Cd2OS (Cmc21), (110) surface, 3.5 Å film by HSE06 hybrid DFT -> mean nearest-neighbour distance 2.169 Å, vertical distance between the film's topmost and bottommost nuclei 2.873 Å, shortest interatomic distance 2.078 Å
tetragonal GaZn₂AgO₄ (I4̄2m, #121), (1 0 0) surface plane, 12.0 Å thick film by HSE06 hybrid DFT -> mean nearest-neighbour distance 1.915 Å, vertical distance between the film's topmost and bottommost nuclei 11.59 Å, shortest interatomic distance 1.786 Å
Ti2NbAl3 (Cmmm), (010) surface, 11.9 Å film by r2SCAN meta-GGA -> mean nearest-neighbour distance 2.793 Å, vertical distance between the film's topmost and bottommost nuclei 9.952 Å, shortest interatomic distance 2.776 Å
tetragonal Th₂Ge (I4/mcm, #140), (1 0 1) surface plane, 4.6 Å thick film by r2SCAN meta-GGA -> mean nearest-neighbour distance 3.005 Å, vertical distance between the film's topmost and bottommost nuclei 2.833 Å, shortest interatomic distance 2.970 Å
tetragonal UNCl (P4/nmm, #129), (1 0 0) surface plane, 7.6 Å thick film by DFT (PBEsol) -> mean nearest-neighbour distance 2.399 Å, vertical distance between the film's topmost and bottommost nuclei 5.777 Å, shortest interatomic distance 2.108 Å
orthorhombic Ru₆V₅Si (Cmmm, #65), (0 1 0) surface plane, 12.7 Å thick film by r2SCAN meta-GGA -> mean nearest-neighbour distance 2.510 Å, vertical distance between the film's topmost and bottommost nuclei 10.82 Å, shortest interatomic distance 2.406 Å
AlB2-type Ga₂Ba, (112̄0) surface plane, 13.1 Å thick film by r2SCAN meta-GGA -> mean nearest-neighbour distance 2.843 Å, vertical distance between the film's topmost and bottommost nuclei 11.39 Å, shortest interatomic distance 2.434 Å
ZrAuIn, (10-10) film, about 12 Å thick (on the ordered crystal's own axes), with Pd for the outermost Au by DFT (PBEsol) -> mean nearest-neighbour distance 2.749 Å, thickness excluding van der Waals radii 10.62 Å, distance from a substituted site to the nearest host atom in the film 2.674 Å
chalcopyrite AlLiTe₂, (1 1 0) surface plane, 11.2 Å thick film by HSE06 hybrid DFT -> mean nearest-neighbour distance 2.612 Å, vertical distance between the film's topmost and bottommost nuclei 9.824 Å, shortest interatomic distance 2.466 Å
CaMnFeSi2 (I-4m2), (100) surface, 5.8 Å film by r2SCAN meta-GGA -> mean nearest-neighbour distance 2.473 Å, vertical distance between the film's topmost and bottommost nuclei 4.097 Å, shortest interatomic distance 2.291 Å
HfIrSn, (110) film, about 9 Å thick, with Co for the outermost Ir by DFT (PBEsol) -> mean nearest-neighbour distance 2.540 Å, thickness excluding van der Waals radii 6.520 Å, distance from a substituted site to the nearest host atom in the film 2.442 Å
tetragonal TaMoVO₆ (P4̄2₁m, #113), (1 0 0) surface plane, 9.5 Å thick film by r2SCAN meta-GGA -> mean nearest-neighbour distance 1.889 Å, vertical distance between the film's topmost and bottommost nuclei 9.759 Å, shortest interatomic distance 1.790 Å
cubic GaCuPdHf (F4̄3m, #216), (1 1 0) surface plane, 8.8 Å thick film by r2SCAN meta-GGA -> mean nearest-neighbour distance 2.610 Å, vertical distance between the film's topmost and bottommost nuclei 7.574 Å, shortest interatomic distance 2.579 Å
CaZrO3 (R-3), (10-11) surface, 9.2 Å film by HSE06 hybrid DFT -> mean nearest-neighbour distance 2.045 Å, vertical distance between the film's topmost and bottommost nuclei 8.554 Å, shortest interatomic distance 1.891 Å
Zr2WSi2 (P4/mbm), (100) surface, 6.7 Å film by r2SCAN meta-GGA -> mean nearest-neighbour distance 2.587 Å, vertical distance between the film's topmost and bottommost nuclei 5.417 Å, shortest interatomic distance 2.469 Å
rhombohedral KNCO (R3m, #160), (112̄0) surface plane, 6.2 Å thick film by HSE06 hybrid DFT -> mean nearest-neighbour distance 1.567 Å, vertical distance between the film's topmost and bottommost nuclei 4.049 Å, shortest interatomic distance 1.180 Å